DFT results

With r2SCAN+rVV10, we obtain for Bi$_2$Sc$_3$Sb (Immm) an average volume per atom of 26.2 Å3/atom.
With r2SCAN+SOC, we obtain for GaBrF (P-1) a valence-band spin splitting of 0.00 meV, a spin-splitting parameter α of the valence band of 0.00 eV Å, a conduction-band spin splitting Δ$_c$ of 0.00 meV and a CB spin-splitting coefficient α of 0.00 eV Å.